Computed values

Compound & Space group & Case & Method & Result \\
\hline
CuAl2-type Ta2Ni & I4/mcm & +3% biaxial strain in the (001) plane, other dimensions held & BEEF-vdW & DOS within ~0.2 eV of E_F 1.031 states/eV per atom; energy relative to the unstrained structure 41.16 meV per atom; average in-plane stress (σ_xx + σ_yy)/2 (tensile > 0) 13.14 GPa \\
PtMoTiHf & No. 99 & - & DFT (LDA) & DOS within ~0.2 eV of E_F 0.711 states/eV per atom; Fermi-surface average of v_F 3.526 10⁵ m/s \\
ZnCuMgAu & No. 216 & - & WC & DOS within ~0.2 eV of E_F 0.260 states/eV per atom; Fermi-surface average of v_F 12.66 10⁵ m/s \\
Cr2TaSiC4 & No. 156 & at a pressure of 4.5 GPa & DFT (LDA) & DOS within ~0.2 eV of E_F 0.668 states/eV per atom; spin polarization around the Fermi energy 39.23 %; maximum local spin moment 1.006 μB \\